PET-OMAD-S (machine-learned potential) run on ScTi6V (P-6m2) finished: softest optical mode frequency at q = 0 (negative if unstable) = 101.0 cm⁻¹
LDA run on ordered Sc0.5In0.25Al0.25N (P2/m) finished: softest optical mode frequency at q = 0 (negative if unstable) = 150.6 cm⁻¹
rigid-ion Morse (force field) run on SrAl2SnO6 (P4/mmm) finished: softest optical mode frequency at q = 0 (negative if unstable) = -139.7 cm⁻¹
SevenNet-l3i5 (machine-learned potential) run on BaPd2PAs (P4mm) finished: softest optical mode frequency at q = 0 (negative if unstable) = 66.04 cm⁻¹
MACE-MPA-0 (machine-learned potential) run on MgSnZn4O6 (P3m1) finished: softest optical mode frequency at q = 0 (negative if unstable) = 20.67 cm⁻¹
SevenNet-l3i5 (machine-learned potential) run on Mn2Fe2PdNi11 (Amm2) finished: softest optical mode frequency at q = 0 (negative if unstable) = 107.0 cm⁻¹
PBEsol run on AgMo3 (P4/mmm) finished: softest optical mode frequency at q = 0 (negative if unstable) = 146.2 cm⁻¹
PBE run on L10 AuCu (P4/mmm), under biaxial strain of +2% in the (001) plane, other dimensions fixed finished: softest optical mode frequency at q = 0 (negative if unstable) = 131.6 cm⁻¹
PET-OMat-S (machine-learned potential) run on Ru2RhNiAl4 (R-3m) finished: softest optical mode frequency at q = 0 (negative if unstable) = 147.5 cm⁻¹
PBE run on ordered Hf0.5Zr0.5GeO4 (I-4) finished: softest optical mode frequency at q = 0 (negative if unstable) = 144.8 cm⁻¹, one-third of the trace of the high-frequency dielectric tensor = 4.817
MACE-MPA-0 (machine-learned potential) run on Ga4AlBAs6 (Cm) finished: softest optical mode frequency at q = 0 (negative if unstable) = 64.81 cm⁻¹
r2SCAN+D3(BJ)-ATM run on WMoSe4 (Pmmn), +1% uniaxial strain along [010] finished: softest optical mode frequency at q = 0 (negative if unstable) = 20.07 cm⁻¹
MACE-MPA-0 (machine-learned potential) run on SrPbTiSnS6 (F-43m) finished: softest optical mode frequency at q = 0 (negative if unstable) = -148.5 cm⁻¹
LDA run on germanium monosulfide (R3m), biaxially strained by -1% in the (0001) plane finished: softest optical mode frequency at q = 0 (negative if unstable) = 102.2 cm⁻¹
PBEsol run on CaPbF4 (R-3m), +2% biaxial strain in the (0001) plane finished: softest optical mode frequency at q = 0 (negative if unstable) = 82.97 cm⁻¹, one-third of the trace of the high-frequency dielectric tensor = 2.875, long-wavelength index of refraction (isotropic average) = 1.696, ne − no = 0.003
PBEsol run on wurtzite aluminium phosphide finished: softest optical mode frequency at q = 0 (negative if unstable) = 99.07 cm⁻¹
PBEsol run on AuZn (Fd-3m), constrained to the LiZn lattice finished: softest optical mode frequency at q = 0 (negative if unstable) = 151.4 cm⁻¹
r2SCAN run on potassium fluorotitanate (P-3m1), +4.5% [11-20]/[1-100] shear strain finished: softest optical mode frequency at q = 0 (negative if unstable) = 56.32 cm⁻¹, one-third of the trace of the high-frequency dielectric tensor = 2.243, long-wavelength index of refraction (isotropic average) = 1.498 [observed: unstrained K2TiF6 (P-3m1): refractive index = 1.475 (at 589 nm)]
PBEsol run on Ga2AlN3 (P3m1), +4.5% biaxial strain in the (0001) plane finished: softest optical mode frequency at q = 0 (negative if unstable) = 123.6 cm⁻¹
PET-OMAD-S+D3(BJ) (machine-learned potential) run on ordered Ga0.875Al0.125P0.375As0.625 (Cm) finished: softest optical mode frequency at q = 0 (negative if unstable) = 55.01 cm⁻¹
PBEsol run on PbSi3C4 (Cm) finished: softest optical mode frequency at q = 0 (negative if unstable) = 118.3 cm⁻¹
PET-OMAD-S (machine-learned potential) run on Cd3HgZn2Se6 (Cm) finished: softest optical mode frequency at q = 0 (negative if unstable) = 22.19 cm⁻¹
PET-OMat-S (machine-learned potential) run on Nb2WTiO8 (Pmmm) finished: softest optical mode frequency at q = 0 (negative if unstable) = -115.6 cm⁻¹
PBE run on SnSi2C3 (P3m1), biaxially strained by -3% in the (0001) plane finished: softest optical mode frequency at q = 0 (negative if unstable) = 113.9 cm⁻¹